compound & space group & case & method & remark & result \\
\hline
a-InGaZnO4 cooled at a rate of 3 × 10¹² K/s & - & Ga atom (bonded to 4 O at 1.83 to 1.85 Å), defect-free, quenched sample 1 & r2SCAN & such values missed their lab check; a learned potential made the glass & nuclear quadrupole coupling constant C_Q of ⁷¹Ga 23.7 MHz; EFG asymmetry parameter η 0.43 \\
Pca2₁ ZrO2 with 6.25% Ce on the cation sites & - & (111) film at -2% biaxial strain, one quasi-random Zr30Ce2O64 cell, lowest unconstrained path found for polarization reversal in 32 formula units & LDA & not checked against measurements & ΔEsw (switching barrier) 11.1 meV per formula unit \\
bare NiSi(010), in the setting Pnma, whose b is the shortest axis & - & B atom (in BCl2; bonded to 2 Cl, and to 2 Si of the surface) of reacted BCl3 (split into BCl2 (on Ni and Si) and Cl (on Si)), coverage 0.89 per nm² & r²SCAN on r²SCAN+rVV10 geometries & the thin slab distorts; the surface is metastable, as it has a lower form; other products may be lower & ground-state Bader charge of B 0.53 e; final-state Bader charge of B, including the core-hole charge -0.67 e; increase in the adsorbate's Bader electron population with the core hole (an overestimate of the charge transfer) 1.38 \\
beta-silicon nitride & P6_3/m & Si-site vanadium, charge +1 & r2SCAN & such values missed their lab check & initial-state N 1s BE shift vs. pristine bulk (2-atom average, 1.8 Å from defect center, 3rd highest value of 3 site types there) 1.11 eV; initial-state ΔEB(N 1s) w.r.t. perfect crystal (one atom at r = 1.8 Å from defect center, 2nd highest value of 3 site types at this r) 1.23 eV; initial-state ΔEB(N 1s), defective minus perfect crystal, for a single atom 1.8 Å from the defect centre (highest signed value of 3 site types there) 1.40 eV; N 1s binding energy shift relative to defect-free bulk in the initial-state approximation (single atom 3.0 Å from the defect centre) 0.63 eV; N 1s binding energy shift relative to defect-free bulk in the initial-state approximation (single atom 3.2 Å from the defect centre) 0.61 eV; N 1s binding energy shift relative to defect-free bulk in the initial-state approximation (single atom 3.4 Å from the defect centre) 0.54 eV \\
cluster of 3 Ag atoms on Cu(111) & - & lowest heaped or upright form & r²SCAN+rVV10 & - & minimum Ag-Ag interatomic distance in the cluster 2.66 Å; d_min to surface Cu 2.58 Å; cluster charge by Bader (QTAIM) partitioning 0.01 e; Hirshfeld-partitioned net spin moment on the supported cluster 0.0 μ_B; binding energy of the cluster to the surface, relative to the free cluster in the same frozen geometry (positive if bound) 4.56 eV \\
the gas-phase reaction In(OtBu) → In(OH) + Me2C=CH2 & - & - & CCSD(T)//PBE0-D3(BJ) & not checked against measurements & one-step enthalpy of the transition state relative to the reactants at 298 K 260.3 kJ/mol \\
1,3-dimethylimidazol-2-ylidene adsorbed on Si0.5Ge0.5(100)-(2×1), with one H on each dimer atom & - & coverage 0.82 per nm², intact & ωB97M-V//r²SCAN+rVV10 & not checked against measurements; one random arrangement of the alloy; at best metastable, as a reacted form is lower in r2SCAN+rVV10; a bond of the surface opens & Ead (negative values indicate attraction to the surface) -0.77 eV \\
niobium trialuminide (Al3Nb) & I4/mmm & Nb_Al defect, site of multiplicity 4 and symmetry -4m2, D022 structure & RPBE + dilute-defect thermodynamics with r²SCAN vibrations & not checked against measurements & log10 ceq (per lattice site) at 400 °C, stoichiometric composition -15.4; log₁₀ of the thermal-equilibrium defect concentration per lattice site at 400 °C for an 0.2 at.% Al excess -27.4; log₁₀ of the thermal-equilibrium defect concentration per lattice site at 400 °C for an 0.2 at.% Nb excess -6.4 \\
tungsten (W) & Pm-3n & interstitial Cu diffusion & r2SCAN & - & QB(Cu, TS) from Bader charge analysis -0.71 e; m_Cu at the TS 0.0 μ_B; V_rel (saddle point) 16.3 Å3; closest Cu-W contact in the saddle-point configuration 2.13 Å \\
H-covered Si0.75Ge0.25(001)-2×1, strained to the lattice of Si (−1.0%) & - & reaction H* + H* → H2(g) (recombinative desorption) at the two atoms of one dimer (Ge-H and Ge-H), 2.36 nm² cell & r²SCAN+rVV10 & one random arrangement of the alloy & TS distance between the two H atoms that become bonded 1.04 Å; TS bond length of the shorter of the two Ge–H bonds that are cleaved 1.72 Å; TS bond length of the longer of the two Ge–H bonds that are cleaved 2.02 Å; νi(TS), lower bound 1149 1/cm \\
wurtzite ZnO alloyed with Na and In at 4.17% and 4.17% of the cation sites, respectively & - & stress-free, one quasi-random Zn44Na2In2O48 cell & HSE06 & the same calculation in r2SCAN+rVV10 missed its lab check & basal-plane high-frequency permittivity ε∞,11, 3 ∥ c 3.71; optical dielectric constant along the c-axis 3.76 \\
isolated neutral H–K atom pair & - & lowest electronic state found, spin-unrestricted & scalar-relativistic r²SCAN & - & ⟨S²⟩ value at R = 0.05 Å 0.00; ⟨S²⟩ value at R = 0.07 Å 0.00; ⟨S²⟩ value at R = 0.1 Å 0.23; ⟨S²⟩ value at R = 0.125 Å 0.40; ⟨S²⟩ value at R = 0.15 Å 0.57; ⟨S²⟩ value at R = 0.2 Å 2.00 \\
(111) slab in vacuum with 5 cation layers cut from bulk rhombohedral HfO2 (space group R3) & - & indexed on a 5.1 × 5.1 × 5.1 Å cell, in-plane lattice relaxed, with areas as cut, bare, faces named by its polarization as cut & r²SCAN+rVV10 & not checked against measurements; the film left that phase as it relaxed, and what it became depends on the search & lower principal in-plane strain from the bulk's lattice (positive if tensile) -1.35 %; higher principal in-plane strain from the bulk's lattice (positive if tensile) 1.03 %; energy gained by relaxing the in-plane lattice 5.9 meV per cation \\
polar tetragonal (P4mm) KNbO3(001) slab between the (001) faces of two short-circuited gold electrodes & - & 17 cation planes thick, ending in NbO2, fcc Au strained to fit the film, abrupt single-domain model, planes counted from the interface that the polarization points away from & r²SCAN+rVV10 & not checked against measurements & out-of-plane polar cation–anion displacement in cation layer 1 0.15 Å; out-of-plane polar cation–anion displacement in cation layer 2 0.04 Å; out-of-plane polar cation–anion displacement in cation layer 3 0.13 Å; out-of-plane polar cation–anion displacement in cation layer 4 0.07 Å; out-of-plane polar cation–anion displacement in cation layer 5 0.13 Å; out-of-plane polar cation–anion displacement in cation layer 6 0.07 Å \\
aqueous cleavage of the Si-H bond of Si(OSiH3)(SiH3)(OH)-H (a cluster model of silicon with oxygen) by F⁻ & - & 3 further explicit waters, etchant at 1 mol/L, associative path & ωB97M-V/SMD//B3LYP-D4 & this method missed its lab check & activation free energy at 25 °C (largest rise from the reactants or any earlier minimum) 67.0 kJ/mol; common logarithm of the transition-state theory (TST) rate per bond per second in 1 molar etchant at 25 °C 1.0; per-bond log_10(k_TST/L mol⁻¹ s⁻¹) at 25 °C in the dilute limit 1.0 \\
5-layer stack of WS2 in AbA CaC AbA BcB CaC stacking & - & sites lettered from the bottom, anions in capitals & HSE06 on r²SCAN+rVV10 geometries & not checked against measurements & calculated Eg 1.65 eV \\
diamond-structure Ge (Fd-3m) in which Bi replaces 0.781% of the atoms (N_Bi = 3.4×10²⁰ cm⁻³) & - & periodic array of neutral dopants, at the undoped r2SCAN lattice, no spin-orbit coupling, conduction band edge taken at L & r2SCAN & the same calculation in HSE06 missed its lab check; the sampled k-points may miss some valleys & optical band gap widening (undoped host, same electron concentration, jellium background) 0.370 eV; m*e,opt of the undoped host at matched carrier density with jellium compensation 0.145 m_e; unscreened free-carrier plasma energy of the undoped crystal with as many electrons and a uniform neutralising background 1.80 eV \\
the reaction Al(CH3)3* → Al(CH3)2* + CH3* on Co(0001) & - & - & harmonic transition-state theory on rev-vdW-DF2 & this method missed its lab check on barriers; it probably has a faster way to split; no saddle, as the path falls straight to the products; a reactant or product has no intact minimum & log₁₀(k_−1/s⁻¹), reverse step, per site with θ = 1 for each reacting adsorbate, T = 300 °C 9.1 \\
gaseous CF3CF2CHF & - & - & ωB97M-V//ωB97X-D3(BJ) & not checked against measurements & AIE 9.47 eV \\
gas-phase dissociation Si(NMe2)3(NEtMe) → Si(NMe2)3 + NEtMe & - & - & B2GP-PLYP-D3(BJ)//ωB97X-D3(BJ) & not checked against measurements & bond dissociation energy D_0 4.20 eV \\
wurtzite AlN alloyed with Zn and Si at 16.7% and 16.7% of the cation sites, respectively & - & (0001) film at +2% biaxial strain, one quasi-random Al32Zn8Si8N48 cell, single domain & r²SCAN+rVV10 & not checked against measurements & elastic stiffness constant C11 349 GPa; elastic stiffness constant C12 108 GPa; elastic stiffness constant C13 102 GPa; elastic stiffness constant C33 337 GPa; elastic stiffness constant C44 115 GPa \\
the gas-phase dissociative ionization e⁻ + Ir(C2H4)(CO) → Ir(C2H4)⁺ + CO + 2 e⁻ & - & - & PBE0-D3(BJ)//ωB97X-D3(BJ) & not checked against measurements & thermochemical reaction threshold ΔE(0 K) 10.01 eV \\
the aqueous conversion of [Pb(NH3)4(H2O)]²⁺ (roughly square pyramidal, singlet) to [Pb(NH3)4]²⁺ (seesaw, singlet) & - & balanced by liquid water & PBE0-D3(BJ)/SMD//B3LYP-D4 with no outer waters & not checked against measurements & standard Gibbs energy change (ΔG°, 25 °C) -7.2 kJ/mol \\
solid Zn4(OCH2tBu)4(Et)4 & - & molecular crystal, space group P42/n, 2 formula units per primitive cell & rev-vdW-DF2 & - & mass density 1.430 g/cm3; lattice constant a 12.677 Å; lattice constant c 10.495 Å; lowest optical phonon frequency at q = 0 19 1/cm \\
clean Ru(0001) surface & - & C atom (bonded to 2 H and 2 C; one of 2 alike) of intact adsorbed BuNH2, coverage 0.99 per nm² & r²SCAN ΔSCF on r²SCAN+rVV10 geometries & its lab check passed, but had no case like this & C 1s XPS peak position on a Fermi-referenced binding-energy scale calibrated with one measured line 284.82 eV \\
Se-doped InP (F-43m, 6.1×10²⁰ cm⁻³, 3.12% of P sites substituted) & - & periodic array of neutral dopants, at the undoped r2SCAN+rVV10 lattice, no spin-orbit coupling & TASK on r²SCAN geometries & not checked against measurements & VBM shift upon doping, with host-core alignment -0.061 eV; retained spectral weight at the valence band maximum (VBM) 99 %; Se contribution to the valence band maximum 1.5 %; CBM energy of the doped crystal relative to the pristine CBM, after alignment at the host cores -0.100 eV; conduction-band-edge spectral weight after doping 97 %; Se-projected weight of the conduction-band edge 2.0 % \\
HfO2 (polar orthorhombic Pca2₁) doped with Gd on 6.25% of the cation sublattice and charge-balanced by vacancies on 1.56% of O sites & - & stress-free, one quasi-random Hf30Gd2O63 cell & r²SCAN+rVV10 & - & V per cation 33.56 Å3; d_polar, anion average, referenced to fluorite sites 0.274 Å \\
aqueous cleavage of the Si-O bond of Si(OSi(OH)3)2F-OSi(OH)3 (a cluster model of SiO2) by H3PO4 & - & 3 further explicit waters, etchant at 1 mol/L, associative path & ωB97M-V/SMD//B3LYP-D4 & this method missed its lab check & activation free energy at 25 °C (largest rise from the reactants or any earlier minimum) 72.8 kJ/mol; common logarithm of the transition-state theory (TST) rate per bond per second in 1 molar etchant at 25 °C 0.0; per-bond log_10(k_TST/L mol⁻¹ s⁻¹) at 25 °C in the dilute limit 0.0 \\
Ge(111) with a monolayer of Cl (one on each outermost Ge atom) & - & etch step (*Ge)3GeCl + NH3(g) → (*Ge)3Ge(NH2) + HCl(g) (NH3 replacing Cl), 1.25 nm² cell & transition-state theory on HSE06-D3(BJ)//r²SCAN+rVV10 & r2SCAN+rVV10 missed its lab check on barriers; other bonds change too & base-10 logarithm of the reaction rate in s⁻¹ per unoccupied site, starting from the gaseous reactant at 1 Torr and 25 °C -7.5; base-10 logarithm of the reaction rate in s⁻¹ per unoccupied site, starting from the gaseous reactant at 1 Torr and 250 °C -3.6; base-10 logarithm of the reaction rate in s⁻¹ per unoccupied site, starting from the gaseous reactant at 1 Torr and 600 °C -1.4; log₁₀[k(25 °C)/s⁻¹] for reaction from the adsorbed complex -0.9 \\
NH3 on the Al/Ir-terminated (110) surface of IrAl & - & - & detailed balance with unit sticking on r²SCAN+rVV10//rev-vdW-DF2 & the same calculation in rev-vdW-DF2 missed its lab check on binding energies & desorption rate constant at 200 °C, log10(k/s⁻¹) 4.8; desorption rate constant at 300 °C, log10(k/s⁻¹) 6.6; desorption rate constant at 400 °C, log10(k/s⁻¹) 7.8 \\
ZrCu4Ag & F-43m & r2SCAN structure & r2SCAN & - & specific Sharvin conductance, (001) plane 0.615 ×10¹⁵ S/m²; specific Sharvin conductance, (110) plane 0.655 ×10¹⁵ S/m²; specific Sharvin conductance, (111) plane 0.640 ×10¹⁵ S/m² \\
the first transition state in the aqueous cleavage of the Si-N bond of Si(OH)3-NHCH3 (a cluster model of SiCN) by H3PO4 & - & 3 further explicit waters, etchant at 1 mol/L, associative path; at this point: Si-O forms & B3LYP-D4/C-PCM & - & d(Si–N) for the bond to the leaving group 1.841 Å; imaginary frequency (absolute value) 54 1/cm; forming Si–O bond distance 2.824 Å; angle between the forming bond and the leaving-group bond 168 ° \\